| formula | space group | system | functional | vacuum work function [eV] |
|---|---|---|---|---|
| tetragonal Ti2Sb | I4/mmm | (001)-oriented surface | r2SCAN | 3.54 |
| C15 Co2Lu | - | (111)-oriented surface | r2SCAN | 2.83 |